Calculated properties

With r²SCAN, we obtain for diffusion of the pair of substitutional Ge and a vacancy on Si sites along the Σ13 (510)[001] symmetric tilt grain boundary in diamond-cubic Si (q = 0 e) (remark: not checked against measurements) an energy change on moving the defect from bulk silicon to its segregation site (negative if trapped) of -1.54 eV.